First-principles data

At the HLE17 level, AlTaN₂O [P4mm] (at 10 GPa) (remark: doubtful) shows a m_e* of 0.41 m_e.

At the DFT (r2SCAN) level, CdHg₃MgSe₅ [C222] shows a m_e* of 0.04 m_e.

At the DFT (r2SCAN) level, AgCNS [C2/c] (+3% uniaxial strain along [100]) shows a m_e* of 0.82 m_e.

According to DFT (PBEsol), Ag2SiSe3 [P21/c] has a m_e* of 0.12 m_e.

At the DFT (PBEsol) level, BaSrNb4O12 [P2/m] (+2.4% biaxial strain in the (100) plane) shows a m_e* of 0.75 m_e.

According to HSE06+D3, B2S2O9 [C2] (at 3 GPa) has a m_e* of 0.60 m_e.

According to TASK, C₅H₇I₂N₅ [Pnma] has a m_e* of 3.86 m_e.

At the EV93 level, GaAl₂P₃ [Cc] (-1% uniaxial strain along [100]) shows a m_e* of 0.39 m_e.

According to hybrid DFT (HSE06), Rb₄NaInLi₂Te₄ [I4̄2m] has a m_e* of 0.42 m_e.

According to r²SCAN+D3(BJ), C22H14N2 [P21/c] (at 1 GPa) has a m_e* of 1.33 m_e.

At the SOGGA11 level, As₂O₅ [P6₃/mmc] shows a m_e* of 0.70 m_e.

According to DFT (r2SCAN), Cd₂Mg₂SeTe₃ [P3m1] has a m_e* of 0.15 m_e.

According to r²SCAN+rVV10, Hf₃ZrO₈ [R3̄m] (at 15 GPa) has a m_e* of 1.10 m_e.

According to DFT (LDA), PbH₄ [I4̄3m] has a m_e* of 1.11 m_e.

According to DFT (LDA), Ga₄AlP₅ [R3m] (+2.4% biaxial strain in the (0001) plane, other dimensions held) has a m_e* of 0.10 m_e.

At the hybrid DFT (HSE06) level, YZrNO₂ [I2₁2₁2₁] (at 8 GPa) shows a m_e* of 0.54 m_e.